DFT results

Calculations on tricarbonyl(1,3-cyclohexadiene)ruthenium adsorbed on a full inhibitor layer of acetic acid (bound by AcOH + OH* → C2H3O2* + H2O; 3.4 per nm²), less one molecule per cell, on a-SiO2 slab with 4.1 surface OH per nm² (simulation cell cross-section 1.45 nm²) with HSE06-D3(BJ)//r²SCAN+rVV10 (remark: not checked against measurements; one patch of a glass that a learned potential made; the slab has a lower form) yield an adsorption energy for molecular (undissociated) adsorption, negative if favourable of -0.70 eV.